AuErO₃ (P2₁/m, no. 11) by r2SCAN → heat of formation -2.1 eV per atom
MnRaS₂ (Cmcm, no. 63) by r²SCAN+rVV10 → heat of formation -1.8 eV per atom
CaMg2Au3 (P4/mmm) by r2SCAN → heat of formation -0.7 eV per atom
Zn₁₅Pt₂Y₂ (R3̄m, no. 166) by r2SCAN → heat of formation -0.4 eV per atom
Nb2FeB2 (Immm) by r2SCAN → heat of formation -0.6 eV per atom
Cr3Si-type PtMo₃ by r2SCAN → heat of formation -0.1 eV per atom
Ag5F2 (C2/m) by r2SCAN → heat of formation -0.7 eV per atom
CoFeY (Imma, no. 74) by r2SCAN → heat of formation -0.1 eV per atom
InBi₂K₃S₆ (C2/m, no. 12) by r²SCAN+rVV10 → heat of formation -1.0 eV per atom
Fe4CoIr (C2/m) by r2SCAN → heat of formation -0.2 eV per atom
NpLi₂Cs₃Br₉ (P3̄m1, no. 164) by r²SCAN+U → heat of formation -1.9 eV per atom
SnAgNaBr₄ (Imma, no. 74) by r²SCAN+rVV10 → heat of formation -0.9 eV per atom
C₇H₇ClCuNO (P2₁/c, no. 14) by r²SCAN+rVV10 → heat of formation -0.2 eV per atom
SrNaAs (Pnma, no. 62) by r²SCAN+rVV10 → heat of formation -1.1 eV per atom
Pt₂Co (I4/mmm, no. 139) by r2SCAN → heat of formation -0.2 eV per atom
K₂Cl₃F₆ (P1̄, no. 2) by r2SCAN → heat of formation -1.5 eV per atom